First-principles data

extra Rh atom in low-density amorphous SiO<sub>2</sub>, charge state q = 0, arithmetic mean over cells by r2SCAN+rVV10 on r2SCAN geometries (remark: not checked against measurements; the glass is a bond-switching model) → barrier to migrate 10 Å from its lowest site 1.28 eV
rhombohedral YOF [R-3m], Se on O's site by hybrid DFT (HSE06) → distance from the Se atom to its nearest neighbour, O (charge +6) 1.70 Å, displacement of the Se atom from the lattice site (charge +6) 2.24 Å, distance from the Se atom to its nearest neighbour, O (charge +4) 1.82 Å, displacement of the Se atom from the lattice site (charge +4) 1.95 Å, distance from the Se atom to its nearest neighbour, O (charge +2) 1.83 Å, displacement of the Se atom from the lattice site (charge +2) 0.39 Å
ferroelectric orthorhombic HfO<sub>2</sub>, defect pair of a Si substitutional on Hf and a Hf vacancy defect (Si<sub>Hf</sub>–v<sub>Hf</sub>), charge -4, C1 symmetry, local vibrational mode: the highest of 3, mainly a stretch of O-Si by RPBE at r2SCAN's lattice (remark: its lab check passed, but had no case like this) → harmonic wavenumber 1041 cm-1
C [P63/mmc], graphitic structure, in shear on (10-10) along [-12-10], other stresses relaxed by r2SCAN+rVV10 (remark: past the first instability in r2SCAN+rVV10) → true shear stress (at 1.4% shear strain) 6.44 GPa, true shear stress (at 3.5% shear strain) 16.1 GPa, true shear stress (at 7% shear strain) 31.9 GPa, true shear stress (at 10.5% shear strain) 47.3 GPa, true shear stress (at 14% shear strain) 62.1 GPa, true shear stress (at 17.5% shear strain) 76.0 GPa
In-Ga-Zn oxide (amorphous, 3:2:1 metal atomic ratio), Ga atom (bonded to 4 O; to 5 O without the defect; 3.90 Å from the defect) at an O vacancy holding one H (charge -1; as H on metal; the missing O was bonded to 2 In and 2 Ga; nearest metals Ga at 1.7 Å, Ga at 1.9 Å, In at 2.9 Å, In at 3.4 Å and In at 3.4 Å) by LAK on r2SCAN geometries (remark: such values missed their lab check; a learned potential made the glass; it may ionize in a larger cell; metals trap two of the electrons, and in HSE06 such forms are almost never as stable as charge +1; includes a lasting rearrangement of the glass) → quadrupole coupling C_Q of ⁷¹Ga 22.4 MHz
zincblende GaAs [#216], Ta substitutional on Ga (Ta<sub>Ga</sub>), BTE-RTA, T = 300 K, q = +2, n<sub>def</sub> = 1e20 cm⁻³, carrier-phonon scattering not included by PBEsol (partly with r2SCAN force constants) + T-matrix and Boltzmann transport (remark: the same calculation in r2SCAN missed its lab check on dopants that give free carriers; the defect's scattering is probably a little low; from a small supercell, whose images affect the defect strongly) → phonon frequency (below which 50% of the heat is carried) 1.1 THz, phonon mean free path (below which 50% of the heat is carried) 200 nm
bare α-Al2O3(0001), N atom (bonded to 2 H and C, and to Al of the surface) of intact adsorbed MeNH2, coverage 0.73 per nm² by PBEsol ΔSCF on r2SCAN+rVV10 geometries → core-level N 1s binding energy (from the vacuum level of the adsorbate-free surface, calibrated to one measured line) 406.77 eV
oxygen vacancy (V_O) close to the interface of indium-terminated InAs(001) with Al<sub>2</sub>O<sub>3</sub>, 1.1 Å into the amorphous Al2O3 from interface 2, the lower cation-terminated (001) face of InAs against Al2O3, at a site bonded to 2 Al + 1 In, Fermi level at the VBM of InAs, against O2 molecules by hybrid DFT (HSE06) (remark: one site in one model; not converged with the cell's size; not checked against measurements) → formation energy (charge +1) 4.08 eV
aqueous-phase reaction of NH<sub>2</sub>O⁻ with the hydrogen-terminated Si10 cage that cleaves the SiHF-Si bond at an edge site representing the (100) surface, 3 extra explicit H2O, [etchant] = 1 M, associative pathway by ωB97M-V/SMD//B3LYP-D4 (remark: this method missed its lab check) → electronic energy of the reactant complex relative to the separated reactants -45.0 kJ/mol, electronic energy of the first intermediate relative to the separated reactants (adduct) -115.4 kJ/mol, electronic energy of the second transition state relative to the separated reactants (Si-O forms and H transfer) -55.7 kJ/mol, electronic energy of the second intermediate relative to the separated reactants (adduct) -93.1 kJ/mol, electronic energy of the third transition state relative to the separated reactants (Si-Si breaks) -91.0 kJ/mol, electronic energy of the third intermediate relative to the separated reactants (with the bond broken and a new group on the center) -111.9 kJ/mol
HfO<sub>2</sub> in the tetragonal P42/nmc structure with Ba replacing 6.25% of the cations, charge-balanced by vacancies on 3.12% of the O sites, +2% biaxial strain relative to the polar phase's (111) plane, lowest-energy orientation for this phase, one Hf<sub>30</sub>Ba<sub>2</sub>O<sub>62</sub> SQS cell by DFT (PBEsol) (remark: the same calculation in r2SCAN+rVV10 missed its lab check; the tetragonal cell is distorted, and is tetragonal only on average) → mean static permittivity (at fixed strain) 28.9, static permittivity normal to the film (at fixed strain, with its fourfold axis at about 55° to the film's normal) 25.0, lowest principal static permittivity (at fixed strain) 22.6, middle principal static permittivity (at fixed strain) 29.6, highest principal static permittivity (at fixed strain) 34.6
unsupported 6-cation-layer (100) slab cleaved from ferroelectric o-ZrO<sub>2</sub> (Pca21), indium substituted for zirconium in the outermost cation layer, 2 In and 1 oxygen vacancy per 51 Å² (1×2) cell, bare surfaces, polar axis along c by one-shot HSE06 on r2SCAN+rVV10 orbitals and geometries (remark: not checked against measurements; the doped film is only metastable; the k-mesh can miss a band edge) → ionisation energy (face near the dopants) 8.33 eV, ionisation energy (far face) 8.34 eV, electron affinity (face near the dopants) 4.09 eV, electron affinity (far face) 4.10 eV, calculated band gap (counting any surface states) 4.24 eV
antipolar orthorhombic (Pbca) HfO2 with Mg on 6.25% of the cation sites and compensating vacancies on 3.12% of the O sites, clamped to the polar phase's (111) plane at -2% biaxial strain, in its own lowest orientation, one quasi-random Hf30Mg2O62 cell by DFT (LDA) (remark: not checked against measurements) → shortest edge of the pseudocubic cell 4.931 Å, middle edge of the pseudocubic cell 4.996 Å, longest edge of the pseudocubic cell 5.111 Å
GeSe<sub>2</sub> in non-crystalline form, one CO molecule, lowest-energy site in one cell, centered 1.74 Å from the nearest atom of the pristine glass, shortest contact C–Se 3.22 Å by r2SCAN+rVV10 (remark: not checked against measurements; a learned potential made the glass; counted from a lower form of the glass) → solution energy (from the free gas, negative if bound) -0.29 eV, zero-point correction to the solution energy 0.03 eV
amorphous Ga-Zn oxide (Ga:Zn = 1:1), O atom (bonded to 1 Ga and 2 Zn; 3.38 Å from the defect) at interstitial H (charge -1; as a hydroxyl; nearest metals Zn at 2.2 Å, Zn at 2.4 Å, Ga at 2.5 Å, Ga at 3.0 Å and Ga at 3.0 Å) by HSE06 on r2SCAN geometries (remark: such values missed their lab check; a learned potential made the glass; metals trap two of the electrons; includes a lasting rearrangement of the glass) → quadrupole coupling C_Q of ¹⁷O 5.16 MHz
In-Ga-Zn oxide (amorphous, 10:1:1 metal atomic ratio), In atom (bonded to 6 O; 3.75 Å from the defect) at an O vacancy (charge +2; the missing O was bonded to 2 In and 1 Ga; nearest metals Ga at 1.3 Å, In at 2.4 Å, In at 2.5 Å, Zn at 2.9 Å and In at 3.3 Å) by DFT (r2SCAN) (remark: not checked against measurements; a learned potential made the glass; includes a lasting rearrangement of the glass; without the cell's charged background, about 0.2 eV higher per unit of positive charge; with the core hole its sign may differ) → initial-state In 1s binding-energy shift (relative to its element's mean in the defect-free film) -0.03 eV, initial-state In 1s binding-energy shift (relative to the same atom without the defect) 0.32 eV
am-InGaZnO<sub>4</sub>, O atom (bonded to 1 In, 1 Ga and 1 Zn; 2.95 Å from the defect) at an O vacancy holding one H (charge -1; as H on metal; the missing O was bonded to 1 In, 2 Ga and 1 Zn; nearest metals Zn at 1.9 Å, Ga at 1.9 Å, In at 2.5 Å, Ga at 2.9 Å and Ga at 3.1 Å) by HSE06 on r2SCAN geometries (remark: such values missed their lab check; a learned potential made the glass; it may ionize in a larger cell; metals trap two of the electrons, and in HSE06 such forms are almost never as stable as charge +1; includes a lasting rearrangement of the glass) → quadrupole coupling C_Q of ¹⁷O 5.45 MHz
In-site Sn with added F close to the a-HfO<sub>2</sub>/a-In<sub>2</sub>O<sub>3</sub> interface, a-In<sub>2</sub>O<sub>3</sub> side of interface 1, d = 0.3 Å by HISS (remark: one site in one model; includes a wider rearrangement of the stack; involves a charge at which the stack's own anions bond to each other; its depth differs with its charge; the same calculation in HSE06 missed its lab check) → transition level above valence band of amorphous In2O3 (+2/0) 1.51 eV
SiF<sub>3</sub>-Si(SiH<sub>3</sub>)(GeH<sub>3</sub>)<sub>2</sub> SiGe cluster model with its Si-Si bond oxidized by HO<sub>2</sub>⁻ in aqueous solution, with 3 extra water molecules treated explicitly, 1 mol L⁻¹ etchant, oxidation via a multistep mechanism by ωB97M-V/SMD//B3LYP-D4 (remark: this method missed its lab check; no saddle was found, so a constrained structure stands in for it) → Gibbs energy of the first transition state relative to the separated reactants (Si-O forms, 25 °C) 24.2 kJ/mol
Hf<sub>0.5</sub>Zr<sub>0.5</sub>O<sub>2</sub> + 6.25 at.% Lu (cation basis), orthorhombic Pbca, antipolar, with 1.56% of O sites empty to balance the dopant charge, +2% biaxial strain relative to the polar phase's (111) plane, lowest-energy orientation for this phase, one Hf<sub>15</sub>Zr<sub>15</sub>Lu<sub>2</sub>O<sub>63</sub> SQS cell by r2SCAN+rVV10 → mean Bader charge of Lu 2.21 e, mean Bader charge of Hf 2.73 e, mean Bader charge of Zr 2.69 e, mean Bader charge of O -1.36 e
calcium and hafnium co-doped GaN, hexagonal BN-like polymorph with planarity enforced, 16.7% and 16.7% of cation sites respectively, epitaxial constraint: wurtzite-phase (0001), biaxial strain +2%, single quasirandom configuration, Ga<sub>32</sub>Ca<sub>8</sub>Hf<sub>8</sub>N<sub>48</sub> by r2SCAN+rVV10 (remark: not checked against measurements) → energy relative to the wurtzite film 250.2 meV per formula unit
aqueous cleavage of the Si-O bond of Si(OH)2-O in the ring Si(OH)2O(SiH2O)3 (a cluster model of SiO2) by HO2⁻ (keeping its O-O bond), 3 extra explicit H2O, [etchant] = 1 M, associative pathway by LC-ωPBE-D3(BJ)/SMD//B3LYP-D4 (remark: this method missed its lab check) → Gibbs energy barrier at 25 °C (largest rise from the reactants or any minimum reached first) 62.7 kJ/mol, log10 of the Eyring rate per bond in s⁻¹ (25 °C, 1 mol/L of etchant) 1.8
pristine β-Mo<sub>2</sub>N(001), etch step HF(g) → F (on 1 Mo) + H (on 1 N) (HF splitting its H-F bond, starting over Mo and N), simulation cell with a 1.44 nm² cross-section parallel to the surface by RPBE//r2SCAN+rVV10 (remark: not checked against measurements; its electronic state is in doubt; r2SCAN+rVV10's magnetism here may be an artefact; the surface is metastable, as it has a lower form) → adsorption energy before reaction (negative if bound) -0.06 eV, reaction energy (from the separated reactants to the product) -0.76 eV
monoclinic ZrO2 [P21/c], Hf on Zr's site next to Ti on Zr's site, charge -2, spin 1, about C1 symmetry, nucleus: O with 3 Zr at 2.11 to 2.20 Å and 1 Ti at 2.26 Å, 2.26 Å from the atom with the most spin by r2SCAN on HSE06 geometries (remark: in a test radical the isotropic part was over 25% off the all-electron value) → isotropic ¹⁷O hyperfine coupling a 0.10 MHz, axial ¹⁷O hyperfine coupling b (A∥ = a + 2b) -1.02 MHz
zircon (ZrSiO<sub>4</sub>), Al substitutional on Si (Al<sub>Si</sub>), charge +1, spin 1, about C2 symmetry, nucleus: Al with 4 O at 1.68 to 1.79 Å, part of the defect, 1.79 Å from the atom with the most spin by hybrid DFT (HSE06) (remark: a lower, rearranged state exists) → quadrupole coupling eQVzz/h of ²⁷Al -19.4 MHz, field-gradient asymmetry η 0.29, net spin on the atom (in its Voronoi cell) -0.005 electrons, net s spin on the atom (in its PAW sphere) -0.005 electrons, net p spin on the atom (in its PAW sphere) -0.011 electrons, net d spin on the atom (in its PAW sphere) 0.003 electrons